the reaction Ru(acac)2(CO)2* → Ru(acac)2(CO)* + CO* on Al-terminated RuAl(100) precovered with 1.9 acac per nm² (1.61 nm² cell, acac: acetylacetonate) was studied in rev-vdW-DF2 (remark: this method missed its lab check on clean surfaces' barriers; an adsorbed state may be short-lived), where its activation barrier from the adsorbed reactant equals 1.23 eV.

Within DD-PBE0 on HSE06 geometries, Zr on Al's site in wurtzite AlN (P63mc) (charge -1, spin 1, about C3v symmetry, nucleus: Al with 4 N at 1.85 to 1.92 Å, 3.35 Å from the atom with the most spin, mean of 3 alike) (remark: the isotropic part lacks core polarization) is found to have an isotropic ²⁷Al hyperfine coupling a of 3.92 MHz and an axial ²⁷Al hyperfine coupling b (A∥ = a + 2b) of 0.26 MHz.